[optB88-vdW//r2SCAN+rVV10] a-HfO₂ (6.7 OH/nm²), inhibitor layer of (dimethylamino)dimethyl(3,3,3-trifluoropropyl)silane (bound by SiMe2(C2H4CF3)(NMe2) + H* → SiC5H10F3* + C2H7N), A = 1.19 nm² per cell (remark: r2SCAN+rVV10 missed its lab check on layers' densities and losses; one patch of a glass that a learned potential made): saturation packing density, limited by available sites or by a loss of over 0.5 eV in energy gain relative to the first molecule = 1.7 molecules per nm²
[optB88-vdW//r2SCAN+rVV10] pristine (100) surface of TiN, reaction Ru(tmm)(CO)3 → Ru(tmm)(CO)2* + CO* (Ru(tmm)(CO)3 = tricarbonyl(trimethylenemethane)ruthenium) at a full inhibitor layer of imidazole (bound by imidazole → C3H3N2* + ½ H2; 3.9 per nm²), A = 1.78 nm² per cell (remark: not checked against measurements; other bonds change too; the inhibitors move aside, over an unknown barrier): energy of the adsorbed products relative to the separated reactants = 0.77 eV
[transition-state theory on r2SCAN+rVV10] methylated amorphous SiO₂ with 2.8 Si-CH₃/nm² and 1.4 OH/nm² (model of SiOCH), reaction [C4H9O3P]H* + Ru(EtCp)(dmpd) → [C4H9O3P]Ru(EtCp)* + Hdmpd (Ru(EtCp)(dmpd) = (2,4-dimethylpentadienyl)(ethylcyclopentadienyl)ruthenium) at a full inhibitor layer of butylphosphonic acid (bound by BuPO3H2 + OH* → PC4H10O3* + H2O; 0.7 per nm²), in-plane cell area 1.45 nm², pressure of the gas 10 Pa (remark: not checked against measurements; from a constrained structure, not a true saddle; one patch of a glass that a learned potential made; the slab may have a lower form; the top may be a constrained point on the way into the layer; with estimated vibrations): lg(k/s⁻¹) for the reaction starting from the adsorbed state, 250 °C = -1.5, log10(k_−1/s⁻¹) for the reverse step at 250 °C = 4.2, log10 of the reactive sticking probability at 250 °C = -13.2
[transition-state theory on r2SCAN+rVV10] pristine W(110), reaction [C2H6N]* + Hf(MeCp)2Me2 → Me* + [C2H6N]Hf(MeCp)2Me (Hf(MeCp)2Me2 = dimethylbis(methylcyclopentadienyl)hafnium) at a full inhibitor layer of bis(dimethylamino)dimethylsilane (bound by SiMe2(NMe2)2 → SiC4H12N* + C2H6N*; 1.3 per nm²), in-plane cell area 1.48 nm², pressure of the gas 10 Pa (remark: not checked against measurements; from a constrained structure, not a true saddle; the separated products may be too high; with estimated vibrations): log10 of the site-normalized net reaction rate in s⁻¹ at 150 °C, with competing channels neglected = -25.8, log10 of the site-normalized net reaction rate in s⁻¹ at 250 °C, with competing channels neglected = -21.5, log10 of the site-normalized net reaction rate in s⁻¹ at 350 °C, with competing channels neglected = -18.5